## AuIn (Pnma, no. 62), 197Au Mössbauer effect
DFT (r2SCAN) results
quadrupole splitting (QS) at the Au site: -0.90 mm/s
principal EFG component Vzz at the Au site: -7.88 ×10²¹ V/m²
asymmetry parameter of the electric field gradient at Au: 0.71

## Sr₂Au₂Sn₃ (Cmcm, no. 63), 197Au Mössbauer effect
DFT (r2SCAN) results
quadrupole splitting (QS) at the Au site: -1.27 mm/s
principal EFG component Vzz at the Au site: -11.2 ×10²¹ V/m²
asymmetry parameter of the electric field gradient at Au: 0.65

## NiAuBi₃ (C2/m, no. 12), 197Au Mössbauer effect
DFT (r2SCAN) results
quadrupole splitting (QS) at the Au site: -1.29 mm/s
principal EFG component Vzz at the Au site: -11.9 ×10²¹ V/m²
asymmetry parameter of the electric field gradient at Au: 0.38

## Ba₄NiAu (C2/c, no. 15), 197Au Mössbauer effect
DFT (r2SCAN) results
quadrupole splitting (QS) at the Au site: 0.77 mm/s
principal EFG component Vzz at the Au site: 7.03 ×10²¹ V/m²
asymmetry parameter of the electric field gradient at Au: 0.44